rhombohedral HgZn3Se2Te2 (#160) by DFT-PBEsol (remark: without LO-TO splitting) → ω_max(Γ) 220 1/cm
tetragonal SrSeO4 (#88) by r2SCAN+D4 (remark: without LO-TO splitting) → ω_max(Γ) 877 1/cm
hexagonal YZnGa (#186), pressurized to 4 GPa by PET-OMAD-S (machine-learned potential) (remark: without LO-TO splitting) → ω_max(Γ) 229 1/cm
orthorhombic Ti3GaC (#63) by DFT-PBEsol (remark: without LO-TO splitting) → ω_max(Γ) 653 1/cm
hexagonal Cu2GaAlO4 (#187) by r2SCAN+D4 (remark: without LO-TO splitting) → ω_max(Γ) 852 1/cm
Sr2Se3 (I41md) by PET-OMat-S (machine-learned potential) (remark: without LO-TO splitting) → ω_max(Γ) 232 1/cm
cubic Y2Rh6BC (#225) by DFT-r2SCAN (remark: without LO-TO splitting) → ω_max(Γ) 628 1/cm
orthorhombic MgSn3O4 (#25) by r2SCAN+rVV10 (remark: without LO-TO splitting) → ω_max(Γ) 622 1/cm